Calculated properties

Compound, System, Functional, Remark, Result
"the aqueous conversion of [Bi(C10H12N2O8)(H2O)2]⁻ (dodecahedral, singlet, ligand bound by 2 amine N and 4 carboxyl O) to [Bi(C10H12N2O8)]⁻ (octahedral, singlet, ligand bound by 2 amine N and 4 carboxyl O)", "balanced by liquid water; ligand, in any protonation state: ethylenediaminetetraacetate", ωB97M-V/SMD//B3LYP-D4 with no outer waters, not checked against measurements, ΔG° at 25 °C -14.4 kJ mol⁻¹
"α-cristobalite SiO2 (101) slab, NH2 coverage 4.9 nm⁻²", "etch step (*O)SiF3 + HF(g) + NH3(g) → *OH + NH3(g) + SiF4(g) (HF breaking the last Si-O back bond, with NH3 as the proton's relay; once the site has reacted with 2 HF), in-plane cell area of 1.63 nm²", rev-vdW-DF2//r²SCAN+rVV10, "not checked against measurements; a better way to the gas may need less; the surface is metastable, as it has a lower form", ΔE for desorbing both volatile reaction products 1.12 eV